BaLi4Sb2 (R-3m) by DFT (LDA) => directionally averaged hole effective mass (harmonic mean) 0.307 m_e
tetragonal SrVAlS4 (No. 125) by r2SCAN+D3(BJ)-ATM (remark: doubtful) => directionally averaged hole effective mass (harmonic mean) 2.964 m_e